Computed values

Task: estimate the DFT-HSE06 result for an O vacancy with added SH near the a-SiO2/a-InGaZnO4 interface (1.3 Å into the amorphous InGaZnO4 from interface 1) (remark: one site in one model; one charge is only metastable; the glass itself may hold the carrier; the passivant doesn't stay bonded at the defect; includes a wider rearrangement of the stack; an unsure charge correction; this method missed its lab check).
Answer: (+5/+4) charge transition level above the a-InGaZnO4 VBM 3.05 eV

Task: estimate the DFT-r2SCAN result for interstitial O near the interface of amorphous HfO2 on amorphous InGaZnO4 (1.1 Å into the amorphous InGaZnO4 from interface 1, bonded to 1 Hf + 1 O + 1 Zn at charge +2, bonded to 2 In + 1 Zn at charge -2) (remark: one site in one model; a metastable level in HSE06; the glass itself may hold the carrier; includes a wider rearrangement of the stack; the defect moves or rebonds away from this site; the same calculation in HSE06 missed its lab check).
Answer: (+1/0) charge transition level above the a-InGaZnO4 VBM 0.31 eV

Task: estimate the DFT-HSE06 result for N on O's site with added H near the interface of amorphous Al2O3 on amorphous InGaZnO4 (6.6 Å into the amorphous InGaZnO4 from interface 2) (remark: one site in one model; a metastable level; the glass itself may hold the carrier; the passivant doesn't stay bonded at the defect; includes a wider rearrangement of the stack; an unsure charge correction; its depth differs with its charge; this method missed its lab check).
Answer: (+3/+2) charge transition level above the a-InGaZnO4 VBM 0.77 eV